Simulation summary

At the DFT (LDA) level, single-layer α-In<sub>2</sub>Se<sub>3</sub>-structured AlGaTe<sub>3</sub> with atomic planes Te/Al/Te/Ga/Te from the bottom up (a polar AbBaC stacking with its lattice relaxed independently, compared with the polar form whose tetrahedral metal is at the bottom) (remark: not checked against measurements; rough, as the gap is nearly or fully closed; the gap closes away from the polar form, so it's sensitive to the k-mesh; the polar form is unstable) shows an energy relative to the polar form of 3.50 meV per 5-atom cell.